DFT results

Within r2SCAN, an As1 Ga2 In3 Sb4(010) slab in Cm, No. 8 (film thickness 8.9 Å) is found to have a nearest-neighbor distance averaged over all atoms of 2.630 Å, a geometric slab thickness excluding atomic radii of 7.408 Å and a minimum atomic pair distance r_min of 2.419 Å.

Within r2SCAN, the (010) surface of ScNbP in Pnma (3.5 Å film) is found to have a nearest-neighbor distance averaged over all atoms of 2.527 Å, a geometric slab thickness excluding atomic radii of 1.788 Å and a minimum atomic pair distance r_min of 2.491 Å.

Within r2SCAN, a Ba2 Si1(010) slab in Pnma, No. 62 (film thickness 10.5 Å) is found to have a nearest-neighbor distance averaged over all atoms of 3.261 Å, a geometric slab thickness excluding atomic radii of 8.976 Å and a minimum atomic pair distance r_min of 3.210 Å.

Within HSE06, an Al1 Na1 Se2(110) slab in I-42d, No. 122 (film thickness 7.0 Å) is found to have a nearest-neighbor distance averaged over all atoms of 2.457 Å, a geometric slab thickness excluding atomic radii of 5.550 Å and a minimum atomic pair distance r_min of 2.238 Å.

Within PBEsol, a Ge4 Nb1 W1(110) slab in C2/m, No. 12 (film thickness 12.4 Å) is found to have a nearest-neighbor distance averaged over all atoms of 2.657 Å, a geometric slab thickness excluding atomic radii of 11.22 Å and a minimum atomic pair distance r_min of 2.621 Å.

Within HSE06, a Rb4 S1 Se1(101) slab in P4/mmm, No. 123 (film thickness 18.0 Å) is found to have a nearest-neighbor distance averaged over all atoms of 3.400 Å, a geometric slab thickness excluding atomic radii of 16.01 Å and a minimum atomic pair distance r_min of 3.369 Å.

Within PBEsol, a Ga3 La1 Zn1(001) slab in P2_1/m, No. 11 (film thickness 11.4 Å) is found to have a nearest-neighbor distance averaged over all atoms of 2.615 Å, a geometric slab thickness excluding atomic radii of 9.993 Å and a minimum atomic pair distance r_min of 2.420 Å.

Within PBEsol, a thin film exposing the (101) face of Co2 Ni4 Zr1 (thickness ≈ 11 Å, indices referred to the ordered cell, Pd substituted for the outermost Ni) is found to have a nearest-neighbor distance averaged over all atoms of 2.354 Å, a height difference Δz between the highest and lowest atoms of 9.948 Å and a first-neighbor distance from a substitutional site to the film's host atoms of 2.407 Å.

Within PBEsol, a Sn1 Ti2 V1(110) slab in P4/mmm, No. 123 (film thickness 4.7 Å) is found to have a nearest-neighbor distance averaged over all atoms of 2.556 Å, a geometric slab thickness excluding atomic radii of 3.276 Å and a minimum atomic pair distance r_min of 2.455 Å.

The (010) surface of TiSiGe in Fdd2 (4.3 Å film) was studied in r2SCAN, where its nearest-neighbor distance averaged over all atoms equals 2.486 Å, its geometric slab thickness excluding atomic radii equals 2.714 Å and its minimum atomic pair distance r_min equals 2.474 Å.

Within r2SCAN, the (110) surface of TiFeIrGa in F-43m (10.5 Å film) (remark: doubtful) is found to have a nearest-neighbor distance averaged over all atoms of 2.536 Å, a geometric slab thickness excluding atomic radii of 8.925 Å and a minimum atomic pair distance r_min of 2.489 Å.

a Cr1 Rh2(10-10) slab in P-62m, No. 189 (film thickness 18.4 Å) was studied in r2SCAN (remark: doubtful), where its nearest-neighbor distance averaged over all atoms equals 2.531 Å, its geometric slab thickness excluding atomic radii equals 16.88 Å and its minimum atomic pair distance r_min equals 2.486 Å.

a Hf5 N4(10-11) slab in R-3m, No. 166 (film thickness 8.2 Å) was studied in r2SCAN, where its nearest-neighbor distance averaged over all atoms equals 2.165 Å, its geometric slab thickness excluding atomic radii equals 7.978 Å and its minimum atomic pair distance r_min equals 2.011 Å.

Within PBEsol, a Hf1 P2 Sb2 Zr3(11-20) slab in P3m1, No. 156 (film thickness 3.8 Å) is found to have a nearest-neighbor distance averaged over all atoms of 2.588 Å, a geometric slab thickness excluding atomic radii of 3.280 Å and a minimum atomic pair distance r_min of 2.491 Å.

Within r2SCAN, the (001) surface of Pd6CuAl2 in Fmmm (18.2 Å film) is found to have a nearest-neighbor distance averaged over all atoms of 2.537 Å, a geometric slab thickness excluding atomic radii of 16.24 Å and a minimum atomic pair distance r_min of 2.520 Å.

A 2D slab of Br1 Tl1 in Cmcm, No. 63 (1 ML) was studied in r2SCAN+rVV10, where its nearest-neighbor distance averaged over all atoms equals 3.072 Å, its height difference Δz between the highest and lowest atoms equals 3.508 Å and its a-axis length equals 4.601 Å.

Within HSE06, an Al3 As3 In2 P2(100) slab in C2, No. 5 (film thickness 4.5 Å) is found to have a nearest-neighbor distance averaged over all atoms of 2.500 Å, a geometric slab thickness excluding atomic radii of 3.432 Å and a minimum atomic pair distance r_min of 2.330 Å.

Within PBEsol, a thin film exposing the (001) face of Hf1 Sb1 Ti2 (thickness ≈ 8 Å, indices referred to the ordered cell, Zr substituted for the outermost Ti) is found to have a nearest-neighbor distance averaged over all atoms of 2.851 Å, a height difference Δz between the highest and lowest atoms of 6.450 Å and a first-neighbor distance from a substitutional site to the film's host atoms of 2.810 Å.

The (110) surface of YSc2Cu in Cmcm (4.2 Å film) was studied in r2SCAN, where its nearest-neighbor distance averaged over all atoms equals 2.603 Å, its geometric slab thickness excluding atomic radii equals 3.086 Å and its minimum atomic pair distance r_min equals 2.558 Å.

Within HSE06, the (100) surface of MgZn2Se3 in I-4m2 (8.1 Å film) is found to have a nearest-neighbor distance averaged over all atoms of 2.440 Å, a geometric slab thickness excluding atomic radii of 6.575 Å and a minimum atomic pair distance r_min of 2.409 Å.

Within r2SCAN+D3(BJ), a 2D slab of Bi1 Sb1 Se1 Te2 in Cm, No. 8 (1 ML) is found to have a nearest-neighbor distance averaged over all atoms of 2.993 Å, a height difference Δz between the highest and lowest atoms of 7.221 Å, an a-axis length of 4.236 Å and a b of 22.05 Å.

Within r2SCAN, a Cr2 Ga1 Se8 V2(110) slab in Imm2, No. 44 (film thickness 15.1 Å) is found to have a nearest-neighbor distance averaged over all atoms of 2.415 Å, a geometric slab thickness excluding atomic radii of 13.35 Å and a minimum atomic pair distance r_min of 2.305 Å.

Within r2SCAN, the (110) surface of Y2NiZn in Fm-3m (7.3 Å film) is found to have a nearest-neighbor distance averaged over all atoms of 2.885 Å, a geometric slab thickness excluding atomic radii of 5.010 Å and a minimum atomic pair distance r_min of 2.680 Å.

a Cu7 Pd3(100) slab in C2/m, No. 12 (film thickness 12.9 Å) was studied in r2SCAN, where its nearest-neighbor distance averaged over all atoms equals 2.539 Å, its geometric slab thickness excluding atomic radii equals 11.57 Å and its minimum atomic pair distance r_min equals 2.484 Å.